{"formula": "ordered Zr₀.₅Ti₀.₅O₂", "sg": "No. 119", "xc": "GGA-PBE", "harmonic mean of the directional hole effective masses [mₑ]": 2.898}
{"formula": "CrFeO3", "sg": "R3c", "xc": "rigid-ion Morse (force field)", "lowest zone-centre optic mode frequency (negative when imaginary) [cm⁻¹]": 223.5}
{"formula": "HfSSe", "sg": "No. 156", "case": "+3% biaxial strain in the (0001) plane", "xc": "HSE06@PBE", "calculated direct band gap [eV]": 2.161}
{"formula": "PtCuAl", "sg": "No. 107", "case": "at 3 GPa", "xc": "GGA-PBEsol", "V/N [Å3/atom]": 13.2}
{"formula": "zinc silicon nitride (ZnSiN₂)", "sg": "No. 166", "case": "on the lattice of ZnGeN2", "xc": "PET-OMat-S (machine-learned potential)", "VRH shear modulus G [GPa]": 40.22, "polycrystalline Young's modulus (Hill) [GPa]": 109.1, "elastic stiffness constant C11 [GPa]": 278.2, "elastic stiffness constant C12 [GPa]": 90.29, "elastic stiffness constant C13 [GPa]": 18.10, "elastic stiffness constant C33 [GPa]": 328.1}
{"formula": "Na₆AsPO₈", "sg": "No. 195", "case": "at 7.5 GPa", "xc": "RPBE", "conduction-band effective mass [mₑ]": 0.49}
{"formula": "14H-silicon carbide", "case": "+1.6% uniaxial strain along [1-100], other dimensions held", "xc": "EDIP (force field)", "strain energy E_s [meV atom⁻¹]": 3.549, "uniaxial normal stress (compression negative) [GPa]": 6.784}
{"formula": "Cr₃PO₇", "sg": "No. 160", "xc": "MACE-MPA-0 (machine-learned potential)", "elastic stiffness constant C44 [GPa]": 51.40, "Poisson's ratio from the Hill-averaged bulk and shear moduli": 0.398, "longitudinal wave velocity of the polycrystalline aggregate [km s⁻¹]": 6.949, "transverse acoustic velocity v_T in polycrystalline form [km s⁻¹]": 2.865, "Debye temperature (elastic) [K]": 422.3}
{"formula": "In₆AsSb₅", "sg": "No. 156", "case": "+3% biaxial strain in the (0001) plane", "xc": "PET-OMat-S (machine-learned potential)", "V/N [Å3/atom]": 36.9}
{"formula": "Ag2In2Bi", "sg": "Cm", "xc": "PET-OMAD-S (machine-learned potential)", "remark": "doubtful: it relaxed to a cell whose proportions differ from the given one's by over 8%", "E_f [eV/atom]": 0.06}
{"formula": "Ga₃ScO₆", "sg": "No. 8", "case": "-1.2% biaxial strain in the (001) plane", "xc": "GFN1-xTB (tight binding)", "V/N [Å3/atom]": 10.6}
{"formula": "Mn₂CoNi", "sg": "No. 47", "case": "-1.2% biaxial strain in the (010) plane", "xc": "GGA-PBE", "maximum first-shell Co–neighbour separation r_max [Å]": 2.500, "out-of-plane strain ε_⊥ for the (010) orientation [%]": 1.033}